Simulation summary

When a Si dangling bond (backed by three O) near the interface of SiO2 on Si0.75Ge0.25(110) strained to Si (4.3 Å into the amorphous SiO2 from interface 2) is calculated with TASK (remark: one site in one model; one charge is only metastable; the same calculation in HSE06 missed its lab check), the ε(+1/0) − E_VBM, Si0.75Ge0.25 is -0.27 eV and the ε(0/-1) − E_VBM, Si0.75Ge0.25 is 1.83 eV. We ran HISS on a Si dangling bond (backed by one Ge, one O and one Si) with added O near the interface of HfO2/SiO2 on Si0.75Ge0.25(001) strained to Si (0.6 Å below interface 1 on the Si0.75Ge0.25 side, top SiO2/Si0.75Ge0.25(001) interface) (remark: one site in one model; a lower structure may be missing; the passivant also bonds to other atoms; the defect moves or rebonds away from this site; the same calculation in HSE06 missed its lab check) and found that its ε(+1/-1) − E_VBM, Si0.75Ge0.25 is 0.52 eV.